DFT results

Crystal & Symmetry & System & experimental value & Theory & Result \\
\hline
titanium(II) selenide (TiSe) & Pnma & - & TiSe (phase not stated): formation enthalpy = -222 kJ/mol (298.15 K, provisional value, uncertainty 42 kJ/mol, phase homogeneity range uncertain, calorimetry) & r2SCAN & heat of formation -1.27 eV per atom \\
AgNbWAl$_9$ & Fmm2 & - & - & r2SCAN & heat of formation -0.15 eV per atom \\
SrLaAg$_2$Sn$_2$ & P$\bar{3}$m1 & on the lattice of SrLaAg2Ge2 & - & LDA & average DOS within approximately ±0.2 eV of the Fermi level 0.587 states/eV per atom \\
MgCdZn$_2$Te$_4$ & R3m & - & - & r2SCAN & heat of formation -0.66 eV per atom \\